DFT results

formula  space group  case  functional  remark  result
Cl1 I3 Tl2 Zn1  P21  -  AM05  doubtful  conduction-band effective mass 0.47 m_e
ordered Sn0.5Ge0.25Si0.25O2  C2  -  PBEsol  doubtful  hole effective mass mh* harmonically averaged over directions 4.340 m_e
ordered W0.5Mo0.5S0.5Se1.5  P3m1  -  r2SCAN+rVV10  -  calculated largest eigenvalue gap in the neighborhood of the Fermi level 0.942 eV; calculated occupied-unoccupied gap 0.942 eV
alpha-PbO2-type GeO2(001)  -  4.8 Å thick layer  rigid-ion Morse (force field)  -  surface formation energy 1.78 J/m^2